DFT results

Compound & Symmetry & Case & Functional & Result \\
\hline
ReFe$_3$ & P6$_3$/mmc & - & DFT-PBE & lattice constant a 5.083 Å; lattice constant c 4.048 Å; density 12.97 g/cm³; mean distance to the nearest neighbour 2.490 Å; shortest distance between two atoms 2.480 Å \\
RhPtPb4 & Cmme & - & DFT-PBE & lattice constant a 5.897 Å; lattice constant b 9.825 Å; lattice constant c 9.839 Å; density 13.13 g/cm³; mean distance to the nearest neighbour 2.953 Å; shortest distance between two atoms 2.931 Å \\
Mg$_3$Zn$_2$O$_5$ & Immm & - & DFT-PBEsol & lattice constant a 3.002 Å; lattice constant b 4.234 Å; lattice constant c 14.96 Å; density 4.956 g/cm³; mean distance to the nearest neighbour 2.103 Å; shortest distance between two atoms 2.095 Å \\
magnesium tin nitride & P-6m2 & C on the N site (next to 3 Mg and 2 Sn), 1 out of 16 & DFT-PBEsol & lattice constant a 3.718 Å; lattice constant c 4.369 Å; mean distance from the doped site to its 5 nearest neighbours 2.211 Å; change in volume per atom 1.222 % \\